{"compound": "bare buckled-dimer Si(100)-p(2×2) vs a-HfO2 (6.7 OH/nm²)", "system": "initial uptake of BCl3 with no inhibitor, precursor pressure of 10 Pa", "method": "transition-state theory on optB88-vdW//r²SCAN+rVV10 (no better than guessing on published processes)", "remark": "r2SCAN+rVV10 missed its lab check on sticking probabilities; first steps on ideal surfaces, not a film's selectivity; one patch of a glass that a learned potential made; the limits are for a further step that takes 1 s or no time; this approach missed its lab check on selectivity; uptake on HfO2 may be too high; uptake on bare Si may be too high", "lower limit of log10 of the uptake rate on bare Si over that on HfO2 (500 °C)": -1.8, "lower limit of log10 of the uptake rate on bare Si over that on HfO2 (600 °C)": -3.3, "upper limit of log10 of the uptake rate on bare Si over that on HfO2 (500 °C)": 0.0, "upper limit of log10 of the uptake rate on bare Si over that on HfO2 (600 °C)": 0.0}